At the GGA-PBE level, zinc zirconate (C2/m) shows a mean Zr–neighbor distance (6 nearest neighbors) of 2.121 Å. According to PBE+D3(BJ), zirconium(IV) iodide (P2/c) has a mean Zr–neighbor distance (6 nearest neighbors) of 2.874 Å. At the GGA-PBE level, Pb3Zr2TiO9 (Cm) shows a mean Zr–neighbor distance (6 nearest neighbors) of 2.123 Å. At the GGA-PBE level, Cr2Ti2HfZrN6 (C2) shows a mean Zr–neighbor distance (6 nearest neighbors) of 2.219 Å and a mean Hf–neighbor distance (6 nearest neighbors) of 2.192 Å.